Simulation summary

- ordered Ga0.75Al0.25Sb in Cm: DFT-LDA (remark: doubtful: it includes the strain energy of another functional's geometry) ΔH_f -0.11 eV per atom
- Al4RhRu3 in Im-3m: DFT (PBEsol) ΔH_f -0.76 eV per atom
- FeTeS in P21/c: DFT-LDA (remark: doubtful: it includes the strain energy of another functional's geometry) ΔH_f -0.32 eV per atom
- ordered Mg0.5Cd0.5Te in I-42d: DFT (PBEsol) ΔH_f -0.60 eV per atom
- ordered YRe2Si0.5Ge0.5C in Amm2: r2SCAN meta-GGA ΔH_f -0.47 eV per atom
- Sr4H4Br3Cl in I4mm: DFT (PBE) ΔH_f -1.47 eV per atom
- GeSiN2O in Cc: DFT-LDA (remark: doubtful: it includes the strain energy of another functional's geometry) ΔH_f -1.44 eV per atom
- ordered Ba1.5Sr0.5InTaO6 in I4mm: DFT (PBE) ΔH_f -2.60 eV per atom